Simulation summary

r2SCAN+rVV10//rev-vdW-DF2 predicts that the elementary step RuCl2(CO)3* → RuCl(CO)3* + Cl* on Cl-covered Ru(0001) with 3.9 preadsorbed Cl atoms per nm² (simulation cell of 1.02 nm² in the surface plane) (remark: the same calculation in rev-vdW-DF2 missed its lab check on clean surfaces' barriers; any barrier to entering the layer is left out) has an energy of the transition state relative to the gas-phase reactant of -4.26 eV.
optB88-vdW//rev-vdW-DF2 gives the dissociation of adsorbed MoO2Cl2 into adsorbed MoOCl2 and O on B-precovered Mo(321) (16.2 B atoms per nm²) (simulation cell of 1.11 nm² in the surface plane) (remark: the same calculation in rev-vdW-DF2 missed its lab check on clean surfaces' barriers; the search may have missed a lower arrangement of the layer) an energy of the transition state relative to the gas-phase reactant of -2.32 eV and an energy of the transition state less that on the clean surface, both relative to the gas of 3.49 eV.